{"formula": "Na4CuAgCl6", "sg": "Cmmm", "xc": "DFT-PBEsol", "density [g/cm³]": 3.212, "mean distance to the nearest neighbour [Å]": 2.607, "lattice constant a [Å]": 5.512, "lattice constant b [Å]": 16.25, "lattice constant c [Å]": 5.497, "mean distance from Ag to its 6 nearest neighbours [Å]": 2.753}
{"formula": "Cd4AsSe2I", "sg": "I-42m", "case": "V(I) (q = 0), 32-atom supercell, elemental reference states", "xc": "DFT-PBEsol", "formation energy [eV]": 2.92}
{"formula": "CaAl3Ge", "sg": "P1", "case": "Sr(Ca), 1 of 5 replaced", "xc": "MACE-MPA-0 (machine-learned potential)", "substitution energy [eV]": -0.08}
{"formula": "MgRuO4", "sg": "P2/c", "xc": "MACE-MPA-0 (machine-learned potential)", "shear modulus (Hill average) [GPa]": 48.69, "Young's modulus (Hill average) [GPa]": 127.9, "Poisson's ratio (Hill average)": 0.313, "longitudinal speed of sound in a polycrystal [km/s]": 6.173, "transverse speed of sound in a polycrystal [km/s]": 3.220, "elastic Debye temperature [K]": 480.0}
{"formula": "Hf2PdSi2", "sg": "C2/m", "xc": "DFT-PBEsol", "formation energy [eV/atom]": -0.93}
{"formula": "CaIn2Te4", "sg": "Cccm", "case": "Bi(Te) (site 2 of 2), 1 of 16 replaced", "xc": "DFT-r2SCAN", "lattice constant a [Å]": 7.253, "lattice constant b [Å]": 11.61, "lattice constant c [Å]": 11.62, "mean distance from the doped site to its 2 nearest neighbours [Å]": 2.891, "change in volume per atom [%]": 0.209}
{"formula": "Sc2Se", "case": "slab cut parallel to the (100) plane, t ≈ 7 Å, outermost Sc atoms replaced with Lu", "xc": "HSEsol", "remark": "doubtful: this k-mesh is coarse for a metal", "work function [eV]": 3.37}
{"formula": "6H-ZnS", "case": "B-for-Zn substitution (site 2 of 3), sublattice concentration 1/18", "xc": "r²SCAN+rVV10", "remark": "doubtful", "net spin moment of the cell [μB]": 0.375, "largest spin moment on one atom [μB]": 0.041}
{"formula": "tetragonal PbTiO3", "sg": "P4mm", "case": "Re substituting for Pb, 1 in 8", "xc": "DFT-r2SCAN", "remark": "doubtful", "largest spin moment on one atom [μB]": 1.483}
{"formula": "Li2LaSbO4", "sg": "Imma", "xc": "DFT-PBEsol", "hole mass (harmonic mean over directions) [m_e]": 0.189}
{"formula": "Sc5SiTe4", "sg": "I4/m", "xc": "DFT (LDA)", "calculated band gap [eV]": 0.00}
{"formula": "MgPt2Zn2Ga2", "sg": "R-3m", "case": "neutral Mg-on-Ga antisite, 28-atom cell", "xc": "DFT-r2SCAN", "mean outward shift of the defect site's first shell of neighbours [Å]": 0.062, "largest shift of a host atom [Å]": 0.223}